With r²SCAN + spin-orbit coupling, we obtain for La2MgH8 [Immm] a valence-band spin splitting of 0.00 meV, a spin-splitting parameter α of the valence band of 0.00 eV Å, a spin splitting Δ_CB of 0.00 meV and a CB spin-splitting coefficient α of 0.00 eV Å.

With r²SCAN + spin-orbit coupling, we obtain for trigonal Ba3 O8 Si2 Sr1 [P-3m1, No. 164] a valence-band spin splitting of 0.00 meV, a spin-splitting parameter α of the valence band of 0.00 eV Å, a spin splitting Δ_CB of 0.00 meV and a CB spin-splitting coefficient α of 0.00 eV Å.

Calculations on rhombohedral Mg1 O6 Te1 W1 [R3, No. 146] with r²SCAN + spin-orbit coupling yield a valence-band spin splitting of 8 meV, a spin splitting Δ_CB of 14 meV and a CB spin-splitting coefficient α of 0.23 eV Å.

Calculations on triclinic C12H9Cl3N2Sn [P-1, No. 2] with r²SCAN + spin-orbit coupling yield a valence-band spin splitting of 0.00 meV, a spin-splitting parameter α of the valence band of 0.00 eV Å, a spin splitting Δ_CB of 0.00 meV and a CB spin-splitting coefficient α of 0.00 eV Å.